compound	space group	system	theory	remark	result
hafnium oxide HfO<sub>2</sub>	Pca2<sub>1</sub>, no. 29	tungsten on the hafnium site (W<sub>Hf</sub>), net spin 2 μB at charge -2 and 1 μB at charge -3	DFT-HSE06	one charge is never the lowest (negative U); such values missed their lab check	structural relaxation energy of the q = -2 state from the atomic positions of the q = -3 state 1.26 eV; S<sub>HR</sub> in charge state -2, from the geometry of charge state -3 57; effective phonon energy at charge -2, -2/-3 configuration coordinate 18 meV; structural relaxation energy of the q = -3 state from the atomic positions of the q = -2 state 1.21 eV; S<sub>HR</sub> in charge state -3, from the geometry of charge state -2 60; effective phonon energy at charge -3, -2/-3 configuration coordinate 16 meV
4H-SiC	P63mc	vacancy of Si next to interstitial F, on the quasi-cubic site of Si, net spin 2 μB at charge -1 and 1 μB at charge -2	DFT-r2SCAN	the spin is unsure; such values missed their lab check	structural relaxation energy of the q = -1 state from the atomic positions of the q = -2 state 0.32 eV; S<sub>HR</sub> in charge state -1, from the geometry of charge state -2 6.5; effective phonon energy at charge -1, -1/-2 configuration coordinate 39 meV; structural relaxation energy of the q = -2 state from the atomic positions of the q = -1 state 0.32 eV; S<sub>HR</sub> in charge state -2, from the geometry of charge state -1 5.7; effective phonon energy at charge -2, -1/-2 configuration coordinate 46 meV
beta-Ga2O3	C2/m	P on O's site, on the O site with 3 Ga neighbours at a mean 1.91 Å, net spin 0 μB at charge +1 and 1 μB at charge 0, in a metastable form at charge +1	DD-r2SCAN	a lower electronic state was found; one charge is never the lowest (negative U); from an extrapolated curve; such values missed their lab check	structural relaxation energy of the q = 0 state from the atomic positions of the q = +1 state 2.70 eV
wurtzite GaN	P63mc	vacancy of Ga next to interstitial F, net spin 0 μB at charge -2 and 1 μB at charge -3	DFT-HSE06	a lower electronic state was found; one charge is never the lowest (negative U); such values missed their lab check	structural relaxation energy of the q = -2 state from the atomic positions of the q = -3 state 2.45 eV
alpha-Al2O3	R-3c	Ta on Al's site, net spin 3 μB at charge -1 and 2 μB at charge -2	DFT-r2SCAN	from an extrapolated curve; such values missed their lab check	structural relaxation energy of the q = -2 state from the atomic positions of the q = -1 state 2.78 eV
w-AlN	-	antimony on the nitrogen site (Sb<sub>N</sub>), net spin 0 μB at charge +4 and 1 μB at charge +3, in a metastable form at charge +3	DFT-r2SCAN	one charge is never the lowest (negative U); the spin is unsure; a lower electronic state was found; an unsure charge correction; one charge would lose its carrier to a band; such values missed their lab check	structural relaxation energy of the q = +4 state from the atomic positions of the q = +3 state 0.69 eV; S<sub>HR</sub> in charge state +4, from the geometry of charge state +3 30; effective phonon energy at charge +4, +4/+3 configuration coordinate 17 meV; structural relaxation energy of the q = +3 state from the atomic positions of the q = +4 state 1.32 eV; S<sub>HR</sub> in charge state +3, from the geometry of charge state +4 57; effective phonon energy at charge +3, +4/+3 configuration coordinate 20 meV
diamond cubic Si	-	tellurium–tin defect pair (Te<sub>Si</sub>–Sn<sub>Si</sub>), net spin 0 μB at charge +2 and 1 μB at charge +1	DFT-HSE06	such values missed their lab check	structural relaxation energy of the q = +2 state from the atomic positions of the q = +1 state 0.03 eV; S<sub>HR</sub> in charge state +2, from the geometry of charge state +1 1.7; effective phonon energy at charge +2, +2/+1 configuration coordinate 21 meV; structural relaxation energy of the q = +1 state from the atomic positions of the q = +2 state 0.03 eV; S<sub>HR</sub> in charge state +1, from the geometry of charge state +2 1.5; effective phonon energy at charge +1, +2/+1 configuration coordinate 19 meV
monoclinic ZrO2	P21/c	Se on O's site, on the O site with 3 Zr neighbours at a mean 2.09 Å, net spin 0 μB at charge +4 and 1 μB at charge +3, in a metastable form at charge +4	DFT-HSE06	it has rearranged away from the named sites; one charge is never the lowest (negative U); such values missed their lab check	structural relaxation energy of the q = +4 state from the atomic positions of the q = +3 state 2.06 eV; S<sub>HR</sub> in charge state +4, from the geometry of charge state +3 39; effective phonon energy at charge +4, +4/+3 configuration coordinate 50 meV; structural relaxation energy of the q = +3 state from the atomic positions of the q = +4 state 1.55 eV; S<sub>HR</sub> in charge state +3, from the geometry of charge state +4 67; effective phonon energy at charge +3, +4/+3 configuration coordinate 20 meV
2H-WSe2	P63/mmc	La on W's site	r2SCAN+rVV10 with HSE06 band edges	the carriers may be the host's own; not converged with the cell's size; unreliable, as a larger cell changes the relaxation energy greatly; this method missed its lab check on levels	d<sub>FC</sub> (electron capture, initial charge state 0) 0.11 eV
BN	F-43m, no. 216	antisite nitrogen on the boron sublattice (N<sub>B</sub>), net spin 0 μB at charge 0 and 1 μB at charge -1	DD-r2SCAN	a lower electronic state was found; such values missed their lab check	structural relaxation energy of the q = 0 state from the atomic positions of the q = -1 state 2.11 eV; S<sub>HR</sub> in charge state 0, from the geometry of charge state -1 21; effective phonon energy at charge 0, 0/-1 configuration coordinate 96 meV; effective phonon energy at charge -1, 0/-1 configuration coordinate 78 meV; emission FWHM at 0 K for hole capture in charge state -1 0.63 eV
beta-Si<sub>3</sub>N<sub>4</sub>	-	silicon–aluminum defect pair (Si<sub>N</sub>–Al<sub>Si</sub>), on the N site with 3 Si neighbours at a mean 1.73 Å, net spin 1 μB at charge +1 and 0 μB at charge 0	DFT-HSE06	one charge is never the lowest (negative U); the pair isn't bound at some charges; such values missed their lab check	structural relaxation energy of the q = +1 state from the atomic positions of the q = 0 state 0.88 eV; S<sub>HR</sub> in charge state +1, from the geometry of charge state 0 20; effective phonon energy at charge +1, +1/0 configuration coordinate 35 meV; structural relaxation energy of the q = 0 state from the atomic positions of the q = +1 state 1.10 eV; S<sub>HR</sub> in charge state 0, from the geometry of charge state +1 20; effective phonon energy at charge 0, +1/0 configuration coordinate 49 meV
wurtzite ZnO	-	vacancy–gallium defect pair (Vac<sub>Zn</sub>–Ga<sub>Zn</sub>), net spin 2 μB at charge +1 and 1 μB at charge 0	HISS	such values missed their lab check	structural relaxation energy of the q = +1 state from the atomic positions of the q = 0 state 0.92 eV; S<sub>HR</sub> in charge state +1, from the geometry of charge state 0 29; effective phonon energy at charge +1, +1/0 configuration coordinate 27 meV; structural relaxation energy of the q = 0 state from the atomic positions of the q = +1 state 1.08 eV; S<sub>HR</sub> in charge state 0, from the geometry of charge state +1 29; effective phonon energy at charge 0, +1/0 configuration coordinate 33 meV
indium gallium zinc oxide InGaZnO<sub>4</sub>	P2/m, no. 10	vacancy–hafnium defect pair (Vac<sub>Ga</sub>–Hf<sub>In</sub>), with its cations ordered, on the In site with 6 O neighbours at a mean 2.19 Å, net spin 3 μB at charge +3 and 2 μB at charge +2	HISS	the same atoms are lower as another defect; the spin is unsure; an unsure charge correction; such values missed their lab check	structural relaxation energy of the q = +3 state from the atomic positions of the q = +2 state 1.20 eV; S<sub>HR</sub> in charge state +3, from the geometry of charge state +2 43; effective phonon energy at charge +3, +3/+2 configuration coordinate 24 meV; structural relaxation energy of the q = +2 state from the atomic positions of the q = +3 state 1.46 eV; S<sub>HR</sub> in charge state +2, from the geometry of charge state +3 43; effective phonon energy at charge +2, +3/+2 configuration coordinate 31 meV
diamond-cubic Ge	-	phosphorus–bismuth defect pair (P<sub>Ge</sub>–Bi<sub>Ge</sub>), net spin 0 μB at charge +2 and 1 μB at charge +1	DFT-HSE06	one charge is never the lowest (negative U); the pair isn't bound at some charges; from an extrapolated curve; such values missed their lab check	structural relaxation energy of the q = +1 state from the atomic positions of the q = +2 state 0.13 eV; S<sub>HR</sub> in charge state +1, from the geometry of charge state +2 12
ordered Hf<sub>0.5</sub>Zr<sub>0.5</sub>O<sub>2</sub>	Pc, no. 7	vacancy–lanthanum defect pair (Vac<sub>O</sub>–La<sub>Zr</sub>), on the O site with 1 Hf + 2 Zr neighbours at a mean 2.11 Å, net spin 0 μB at charge -1 and 1 μB at charge -2	DFT-HSE06	one charge is never the lowest (negative U); such values missed their lab check	structural relaxation energy of the q = -1 state from the atomic positions of the q = -2 state 0.86 eV; S<sub>HR</sub> in charge state -1, from the geometry of charge state -2 22; effective phonon energy at charge -1, -1/-2 configuration coordinate 30 meV; structural relaxation energy of the q = -2 state from the atomic positions of the q = -1 state 0.73 eV; S<sub>HR</sub> in charge state -2, from the geometry of charge state -1 19; effective phonon energy at charge -2, -1/-2 configuration coordinate 29 meV
alpha-quartz SiO2	P3221	F on O's site next to interstitial H, net spin 1 μB at charge +1 and 0 μB at charge 0	HISS	one charge is never the lowest (negative U); from an extrapolated curve; such values missed their lab check	structural relaxation energy of the q = +1 state from the atomic positions of the q = 0 state 2.42 eV
zinc-blende Si<sub>0.5</sub>Ge<sub>0.5</sub>	-	vacancy–phosphorus defect pair (Vac<sub>Si</sub>–P<sub>Ge</sub>), an ordered alloy, net spin 1 μB at charge 0 and 2 μB at charge -1	DFT-HSE06	the spin is unsure; such values missed their lab check	structural relaxation energy of the q = 0 state from the atomic positions of the q = -1 state 0.15 eV; S<sub>HR</sub> in charge state 0, from the geometry of charge state -1 16; effective phonon energy at charge 0, 0/-1 configuration coordinate 10 meV; structural relaxation energy of the q = -1 state from the atomic positions of the q = 0 state 0.18 eV; S<sub>HR</sub> in charge state -1, from the geometry of charge state 0 18; effective phonon energy at charge -1, 0/-1 configuration coordinate 10 meV
zinc-blende GaAs	F-43m	Au on Ga's site, net spin 1 μB at charge -1 and 0 μB at charge -2	HISS	such values missed their lab check	structural relaxation energy of the q = -1 state from the atomic positions of the q = -2 state 0.13 eV; S<sub>HR</sub> in charge state -1, from the geometry of charge state -2 9.5; effective phonon energy at charge -1, -1/-2 configuration coordinate 13 meV; structural relaxation energy of the q = -2 state from the atomic positions of the q = -1 state 0.14 eV; S<sub>HR</sub> in charge state -2, from the geometry of charge state -1 9.6; effective phonon energy at charge -2, -1/-2 configuration coordinate 13 meV
hafnon (HfSiO<sub>4</sub>)	-	fluorine on the oxygen site (F<sub>O</sub>), net spin 0 μB at charge +1 and 1 μB at charge 0	HISS	one charge is never the lowest (negative U); such values missed their lab check	structural relaxation energy of the q = +1 state from the atomic positions of the q = 0 state 3.49 eV; structural relaxation energy of the q = 0 state from the atomic positions of the q = +1 state 1.23 eV
rutile TiO2	P42/mnm	Ga on Ti's site, net spin 2 μB at charge +1 and 1 μB at charge 0	HISS	depends on the cell's size; from an extrapolated curve; such values missed their lab check	structural relaxation energy of the q = +1 state from the atomic positions of the q = 0 state 1.49 eV; S<sub>HR</sub> in charge state +1, from the geometry of charge state 0 38
alpha-quartz GeO<sub>2</sub>	-	germanium vacancy defect (Vac<sub>Ge</sub>), net spin 0 μB at charge 0 and 1 μB at charge -1, in a metastable form at charge -1	DD-r2SCAN	one charge is never the lowest (negative U); from an extrapolated curve; such values missed their lab check	structural relaxation energy of the q = -1 state from the atomic positions of the q = 0 state 1.92 eV; S<sub>HR</sub> in charge state -1, from the geometry of charge state 0 93
tetragonal SrTiO3	I4/mcm	Mn on Ti's site, net spin 3 μB at charge 0 and 4 μB at charge -1	DD-r2SCAN	depends on the cell's size; may include a distortion of the host itself; such values missed their lab check	structural relaxation energy of the q = 0 state from the atomic positions of the q = -1 state 1.29 eV; S<sub>HR</sub> in charge state 0, from the geometry of charge state -1 33; effective phonon energy at charge 0, 0/-1 configuration coordinate 34 meV; structural relaxation energy of the q = -1 state from the atomic positions of the q = 0 state 1.42 eV; S<sub>HR</sub> in charge state -1, from the geometry of charge state 0 34; effective phonon energy at charge -1, 0/-1 configuration coordinate 37 meV
α-As<sub>2</sub>Te<sub>3</sub>	-	hydrogen in an interstitial position (H<sub>i</sub>)	r2SCAN+rVV10 with HSE06 band edges	a lower state may be missing; unreliable, as a larger cell changes the relaxation energy greatly; this method missed its lab check on levels	d<sub>FC</sub> (electron capture, initial charge state 0) 0.13 eV
rhombohedral perovskite LaAlO<sub>3</sub>	-	iron on the aluminum site (Fe<sub>Al</sub>), net spin 5 μB at charge 0 and 4 μB at charge -1	HISS	such values missed their lab check	structural relaxation energy of the q = 0 state from the atomic positions of the q = -1 state 1.10 eV; S<sub>HR</sub> in charge state 0, from the geometry of charge state -1 23; effective phonon energy at charge 0, 0/-1 configuration coordinate 41 meV; structural relaxation energy of the q = -1 state from the atomic positions of the q = 0 state 1.09 eV; S<sub>HR</sub> in charge state -1, from the geometry of charge state 0 23; effective phonon energy at charge -1, 0/-1 configuration coordinate 40 meV
zinc-blende BP	F-43m	Ba on B's site	r2SCAN with HSE06 band edges	unreliable, as a larger cell changes the relaxation energy greatly; this method missed its lab check on levels	reorganization energy for hole capture by the q = -1 defect 0.16 eV; mean phonon energy ħω for hole capture at q = -1 52 meV
bixbyite Y<sub>2</sub>O<sub>3</sub>	-	calcium on the yttrium site (Ca<sub>Y</sub>), on the Y site with 6 O neighbours at a mean 2.28 Å, net spin 1 μB at charge 0 and 0 μB at charge -1	DFT-r2SCAN	the same atoms are lower as another defect; depends on the cell's size; from an extrapolated curve; such values missed their lab check	structural relaxation energy of the q = 0 state from the atomic positions of the q = -1 state 0.31 eV; S<sub>HR</sub> in charge state 0, from the geometry of charge state -1 4.3
hexagonal La<sub>2</sub>O<sub>3</sub>	-	vanadium on the lanthanum site, net spin 3 μB at charge -1 and 4 μB at charge -2, in a metastable form at charge -1	DFT-HSE06	it has rearranged away from the named sites; such values missed their lab check	structural relaxation energy of the q = -1 state from the atomic positions of the q = -2 state 1.19 eV; S<sub>HR</sub> in charge state -1, from the geometry of charge state -2 36; effective phonon energy at charge -1, -1/-2 configuration coordinate 29 meV; structural relaxation energy of the q = -2 state from the atomic positions of the q = -1 state 1.07 eV; S<sub>HR</sub> in charge state -2, from the geometry of charge state -1 31; effective phonon energy at charge -2, -1/-2 configuration coordinate 29 meV
magnesium oxide MgO	Fm-3m, no. 225	vanadium on the magnesium site, net spin 0 μB at charge +3 and 1 μB at charge +2	DD-r2SCAN	such values missed their lab check	structural relaxation energy of the q = +3 state from the atomic positions of the q = +2 state 1.20 eV; S<sub>HR</sub> in charge state +3, from the geometry of charge state +2 15; effective phonon energy at charge +3, +3/+2 configuration coordinate 73 meV; structural relaxation energy of the q = +2 state from the atomic positions of the q = +3 state 1.23 eV; S<sub>HR</sub> in charge state +2, from the geometry of charge state +3 16; effective phonon energy at charge +2, +3/+2 configuration coordinate 70 meV